## θ-Al₂O₃ (space group #12), fluorine–gallium complex (FO–GaAl), charge 0, spin 1/2, on the Al site with 4 O at a mean 1.77 Å and the O site with 3 Al at a mean 1.83 Å, about Cs symmetry, nucleus: Al with 6 O at 1.82 to 2.02 Å, 3.25 Å from the atom with the most spin, mean of 2 alike
PBEsol on HSE06 geometries results
remark: this charge is never the stable one; the isotropic part lacks core polarization
isotropic component of the aluminum-27 hyperfine interaction: 27.9 MHz
²⁷Al anisotropic hyperfine constant b (A∥ = a + 2b): 1.03 MHz

## fluorinated silica glass (SiOF) at 7 at.% F (simulated as Si₃₆F₈O₆₈), reaction Si-O + HBr → Si-Br + H-O of one molecule with one Si-O bond, at one 1.62 Å bond picked for a low transition state, with the attacked Si bonded to 1 F and 3 O, and the leaving O to 2 Si at an angle of 122° to the bond, before the molecule comes
r²SCAN+rVV10 results
remark: the glass is a bond-switching model
Bader charge on the attacked Si atom: 3.27 e
Bader effective charge of the departing O atom: -1.62 e

## amorphous multicomponent oxide with In, Ga and Zn cations in a mole ratio of 2:3:1, O atom (bonded to 2 In and 1 Ga; 3.54 Å from the defect) at an O vacancy holding one H (charge -1; as H on metal; the missing O was bonded to 1 In, 2 Ga and 1 Zn; nearest metals Zn at 1.6 Å, Ga at 2.0 Å, Ga at 2.1 Å, In at 2.5 Å and Ga at 2.9 Å)
HSE06 on r²SCAN geometries results
remark: such values missed their lab check; a learned potential made the glass; it may ionize in a larger cell; metals trap two of the electrons, and in HSE06 such forms are almost never as stable as charge +1
¹⁷O QCC (C_Q): 5.24 MHz

## amorphous multicomponent oxide with In, Ga and Zn cations in a mole ratio of 4:2:3, O atom (neighbours In at 2.11 Å (which has 5 O), In at 2.11 Å (5 O), In at 2.12 Å (5 O); 2.59 Å from the defect) at an O vacancy (charge +2; the missing O was bonded to 4 In; nearest metals In at 2.3 Å, In at 2.5 Å, In at 2.6 Å, Zn at 3.2 Å and In at 3.4 Å)
HSE06 on r²SCAN geometries results
remark: such values missed their lab check; a learned potential made the glass
¹⁷O QCC (C_Q): 5.82 MHz
asymmetry ηQ of the quadrupole coupling tensor: 0.37

## gas-phase addition reaction of OsO₄ with HF giving OsO₃(OH)F
ωB97X-D3(BJ) results
molar activation entropy from infinitely separated reactants along the singlet reaction path at 1 bar and 298 K: -130.2 J/(mol K)
ZPE contribution to ΔH‡ relative to the separated reactants on the singlet surface: 1.2 kJ mol⁻¹

## yttrium aluminum garnet (Y₃Al₅O₁₂), palladium incorporated on the yttrium sublattice (PdY)
r²SCAN with HSE06 band edges results
remark: less sure for a partly filled d or f shell; the carriers may be the host's own; a charge may not be stable; the host's gap may be too narrow
(2+/+) defect level above the top of the valence band: 0.59 eV
(2+/+) defect level below the bottom of the conduction band: 5.66 eV

## F-Si(111) surface with each top Si atom singly terminated, etch step (*Si)SiF3 + Cl2(g) → *SiCl + SiClF3(g) (Cl2 breaking the last Si-Si back bond; once the site has reacted with 2 F2), A_cell = 1.15 nm²
rev-vdW-DF2//r²SCAN+rVV10 results
remark: not checked against measurements; an adsorbed atom starts beneath the surface; may include the relief of strain in an etched pit
E_rxn (non-interacting products minus non-interacting reactants): -3.22 eV

## bixbyite Sc₂O₃, interstitial germanium atom (Geᵢ), at the energy minimum of the migration path
DFT-PBEsol results
remark: not checked against measurements
algebraically smallest eigenvalue of Pij, the elastic dipole tensor, in the +4 charge state with EF at the valence-band edge (positive if the crystal expands): 13.5 eV
P2 (principal elastic dipole components ordered P1 ≤ P2 ≤ P3, positive = expansive), q = +4, EF = E_VBM: 13.5 eV
elastic dipole tensor, max. principal value (q = +4, EF at VBM, > 0 for expansion): 16.2 eV

## bare rutile SnO2(110), ordered monolayer of the amine C10H6F17N (R-NH2 → RNH2*, R = 1H,1H,2H,2H-perfluorodecyl), 1.86 molecules per nm², 2 per cell
optB88-vdW on rev-vdW-DF2 geometries results
remark: this kind of calculation missed its lab check; sensitive to the slab's thickness; such changes were mostly too negative
ΔΦ (vacuum level shift, no band bending): -1.31 eV

## N/Mo(110) at a coverage of 3.6 atoms/nm², recoil ejection of MoN from the surface, MoN kicked as a unit along the outward surface normal, shared ligands included, 10 Mo-Mo and 2 N-Mo surface bonds, Mo 1.08 Å below the topmost atom, 0.84 nm² supercell, T = 0 K, one 10.93 eV recoil trajectory, fragment taken as the kicked atoms with whatever ligands clung to them, less any lost
r²SCAN molecular dynamics results
magnetic moment within the departing fragment's atomic spheres at 134.97 fs: 4.20 μ_B
magnetic moment within the departing fragment's atomic spheres at 199.18 fs: 4.53 μ_B
magnetic moment within the departing fragment's atomic spheres at 232.86 fs: 4.55 μ_B

## dissociation of adsorbed C₂H₅ into C₂H₄* and H* on Al-terminated Ni₂Al₃(10-11)
optB88-vdW//rev-vdW-DF2 results
remark: not checked against measurements
ΔE_rxn (species adsorbed separately): -0.26 eV

## AlN, interstitial oxygen atom (Oᵢ), total magnetic moment 1 μB for q = -1 and 0 μB for q = -2, metastable configuration at q = -1
DFT-HSE06 results
remark: one charge is never the lowest (negative U); other motions may carry the capture; such barriers missed their lab check, and real ones can be far lower
Marcus-theory energy barrier to hole capture, initial charge -2: 0.22 eV

## amorphous multicomponent oxide with In, Ga and Zn cations in a mole ratio of 2:1:3, Zn atom (bonded to 4 O at 1.86 to 2.09 Å), pristine structure from quench run 3
LAK on r²SCAN geometries results
remark: such values missed their lab check; a learned potential made the glass
⁶⁷Zn quadrupolar coupling constant C_Q: -27.8 MHz

## bare tetragonal SrTiO3(001), SrO-ended, ordered monolayer of the alcohol C4H10O (R-OH → RO* + H*, R = butyl, H* on a surface anion), surface density 3.3 molecules per nm², 1 in each cell
rev-vdW-DF2 results
remark: this kind of calculation missed its lab check; such changes were mostly too negative
ΔΦ (vacuum level shift, no band bending): 1.15 eV

## Pca2_1 Hf₀.₅Zr₀.₅O₂:(Al,Ti) with 6.25% Al and 3.12% Ti on the cation sublattice and 1.56% charge-compensating V_O on the O sublattice, cell and ions relaxed to zero stress, single Zr₁₅Hf₁₄Al₂TiO₆₃ SQS cell
r²SCAN+rVV10 results
average Born effective charge of Al: 3.35 e
average Born effective charge of Hf: 5.22 e
average Born effective charge of Zr: 5.30 e
average Born effective charge of Ti: 5.25 e
average Born effective charge of O: -2.61 e

## non-crystalline Ga-Zn oxide of metal composition Ga:Zn = 1:1, O atom (bonded to 2 Ga and 1 Zn; 3.17 Å from the defect) (the higher in shift of 2 such) at an O vacancy (charge +2; the missing O was bonded to 2 Ga and 1 Zn; nearest metals Ga at 1.9 Å, Zn at 2.0 Å, Ga at 2.7 Å, Ga at 3.3 Å and Zn at 3.4 Å)
DFT-r2SCAN results
remark: not checked against measurements; a learned potential made the glass; without the cell's charged background, about 0.2 eV higher per unit of positive charge; with the core hole its sign may differ
O 1s binding energy shift in the initial-state approximation, relative to the O mean in the pristine film: 0.30 eV
initial-state ΔBE(O 1s) vs. the same atom without the defect: 0.44 eV

## non-crystalline Al₂SiO₅, reaction Al-O + NH3 → Al-NH2 + H-O of one molecule with one Al-O bond, before reaction, molecule adjacent to a single bond of length 1.7 Å selected for low TS energy, target Al bound to 4 O, departing O bound to 2 Al with a bond angle of 126°
r²SCAN+rVV10 results
remark: a learned potential made the glass; other bonds change too
Bader charge on the attacked Al atom: 2.48 e
Bader effective charge of the departing O atom: -1.61 e
Bader charge on the N atom of the molecule: -1.43 e
Bader charge q(H) of the transferred atom: 0.48 e

## adsorbed CH₃CH₂I on Ru(0001) bearing 1.3 preadsorbed 2,4-dimethylpentadienyl (dmpd) groups per nm², 1.59 nm² cell, dmpd: 2,4-dimethylpentadienyl
RPBE//rev-vdW-DF2 results
remark: the same calculation in rev-vdW-DF2 missed its lab check on clean surfaces; the clean surface's cell may differ in width
coverage-induced change in adsorption energy from the clean surface (positive if weaker): 0.20 eV

## the second intermediate in the aqueous cleavage of the Si-O bond of SiF3-OSi(OH)3 (a cluster model of SiO2) by H3PO4, 2 further explicit waters, etchant at 1 mol/L, associative path; at this point: adduct
ωB97M-V/SMD//B3LYP-D4 results
Si-O Wiberg bond order (bond to the leaving group): 0.56
net atomic charge of the silicon centre from intrinsic atomic orbitals: 1.97 e
intrinsic atomic orbital (IAO) charge of the departing oxygen: -1.04 e

## IrAl (space group #221), vacancy-assisted vanadium migration, Al-site substitutional–vacancy pair, vacancy also on the Al site
RPBE on r²SCAN geometries results
remark: the same calculation in r2SCAN missed its lab check
diffusion activation energy at constant vacancy concentration: 3.06 eV

## initially unpassivated InP(110) with oxygen adsorbed to an areal density of 0.7 atoms/nm², reaction O(g) → O(surface), 1.47 nm² slab cell
r²SCAN+rVV10 results
remark: this method missed its lab check on metals; this coverage is unstable against its neighbours, or a lower structure was missed
cumulative average reaction energy up to this coverage, starting from zero: -4.54 eV

## amorphous Ga-Zn oxide (Ga:Zn = 1:2), O atom (bonded to 1 Ga and 3 Zn; 3.72 Å from the defect) at an O vacancy holding two H (charge 0; as two H on metals; the missing O was bonded to 1 Ga and 3 Zn; nearest metals Ga at 1.7 Å, Zn at 2.2 Å, Zn at 2.4 Å, Zn at 2.5 Å and Zn at 3.3 Å)
HSE06 on r²SCAN geometries results
remark: such values missed their lab check; a learned potential made the glass; includes a lasting rearrangement of the glass
¹⁷O QCC (C_Q): -2.71 MHz

## Si₃N₄(10-10) (β phase, NH₂: 4.5 nm⁻², NH: 4.5 nm⁻²), surface N atom (bonded to 2 H and Si, and to Zr of the adsorbate; donating an H bond to N; level with the adsorbate-free surface's top heavy atom; one of 2 alike) beside intact adsorbed ZrCl4, θ = 0.76 nm⁻²
PBEsol ΔSCF on r²SCAN+rVV10 geometries results
remark: its lab check passed, but had no case like this
EB(N 1s) (adsorbate-free surface E_vac = 0, calibrated to one experimental line): 402.70 eV
N 1s BE shift from the substrate signal: 1.22 eV

## a 2-atom Re cluster on bare GaAs(110), lowest form found, unreacted with the surface
DFT-PBEsol results
remark: the same calculation in r2SCAN+rVV10 missed its lab check; may include a change of the surface itself; an atom lies within the surface; rests on an intact structure that is metastable against reacting with the surface; the flat form isn't level
energy gain per atom on clustering of isolated adatoms (positive if clustering is favourable): 0.74 eV
E_(N−1) + E1 − EN (adsorbed clusters and isolated adatom): 1.48 eV
formation energy per metal atom (reference: bulk metal): 3.40 eV
E_bind per atom, free-atom reference (positive = stable): 5.39 eV

## amorphous multicomponent oxide with In, Ga and Zn cations in a mole ratio of 4:1:1, Ga atom (bonded to 4 O; 3.91 Å from the defect) at interstitial H (charge -1; as H on metal; nearest metals Zn at 1.6 Å, In at 2.4 Å, Ga at 2.9 Å, In at 3.0 Å and In at 3.0 Å)
DFT-r2SCAN results
remark: not checked against measurements; a learned potential made the glass; usually not the lowest form at this charge; without the cell's charged background, about 0.2 eV higher per unit of positive charge; with the core hole its sign may differ
Ga 1s binding energy shift in the initial-state approximation, relative to the Ga mean in the pristine film: -0.34 eV
initial-state ΔBE(Ga 1s) vs. the same atom without the defect: -0.27 eV

## amorphous In-Zn oxide (In:Zn = 5:1), O atom (neighbours In at 2.12 Å (which has 6 O), In at 2.19 Å (5 O), In at 2.27 Å (6 O)), defect-free, quenched sample 4
DFT-r2SCAN results
remark: not checked against measurements; a learned potential made the glass
O 1s binding energy shift in the initial-state approximation, relative to the O mean in the pristine film: -0.65 eV

## interstitial H near the interface of SiO2 on relaxed Si0.25Ge0.75(001), 1.5 Å into the amorphous SiO2 from interface 2, bonded to 1 O at charge +1, bonded to 1 Si at charge -1, Fermi level at the VBM of Si0.25Ge0.75, against H2 molecules
DFT-HSE06 results
remark: one site in one model; the H stays a proton, with its electrons on the stack's own atoms; not checked against measurements
formation energy for a defect charge of 0: 1.33 eV

## GaN (space group #186), (10-10) cleavage with Cu occupying interstitial sites on the fracture plane, wurtzite phase, Cu areal density 1.51 nm⁻², i.e. 1 per 4 in-plane primitive cells, no net charge, cleavage between atomic layers separated by 1.84 Å, mixed Ga/N termination on each side
DFT-r2SCAN results
remark: on a k-mesh that may miss the band edges
calculated bandgap after rigid cleavage with the two halves far apart: 0.00 eV

## amorphous carbon-doped silicon oxide (SiCOH) with a methyl/Si molar ratio of unity (represented by Si₂₂C₂₂O₃₃H₆₆), one Cl2 molecule, min.-energy site, 1 cell, d(center–nearest atom) = 2.2 Å in pristine glass, min. contact d(Cl···O) = 2.58 Å
PBE0-D3(BJ) on r²SCAN+rVV10 geometries results
remark: not checked against measurements; the glass is a bond-switching model; for the intact gas, which may also react with the glass
insertion energy (from the gas phase, negative when bound): -0.33 eV

## O2 adsorbed on Ir(211) precovered with 1.6 (EtCp) per nm², 1.82 nm² cell
r²SCAN+rVV10//rev-vdW-DF2 results
remark: the same calculation in rev-vdW-DF2 missed its lab check on clean surfaces; an adsorbed state may be short-lived; only a state on top of the layer, and a chemisorbed one may have been missed; it may split as it lands
adsorption energy ΔE_ads (exothermic negative): -0.15 eV

## 3C-SiC, aluminum–boron complex (AlSi–BC), most stable geometry for each charge state
DFT-HSE06 results
remark: the pair may not be bound; not checked against measurements
change in defect formation energy at -1.5% volumetric strain under hydrostatic deformation, charge state -2, Fermi level at the VBM: 201 meV
change in defect formation energy at +1.5% volumetric strain under hydrostatic deformation, charge state -2, Fermi level at the VBM: -200 meV
E_f(ε) − E_f(0) for charge state q = -2 with EF at the VBM, biaxial strain ε = -2% in the (001) plane, most favorable orientation: 169 meV
E_f(ε) − E_f(0) for charge state q = -2 with EF at the VBM, biaxial strain ε = +2% in the (001) plane, most favorable orientation: -668 meV
E_form(ε = -1%) − E_form(ε = 0), uniaxial σ ∥ [110], q = -2, EF = EV, lowest-energy orientation: -50 meV
E_form(ε = +1%) − E_form(ε = 0), uniaxial σ ∥ [110], q = -2, EF = EV, lowest-energy orientation: -179 meV

## CoF2(110), reaction Co(acac)* + F* → Co vacancy + CoF(acac)(g) at a top Co atom (originally bonded to 5 F), 1.25 nm² cell
HSE06-D3(BJ)//r²SCAN+rVV10 results
remark: not checked against measurements
energy required for desorption of the etch product: 3.95 eV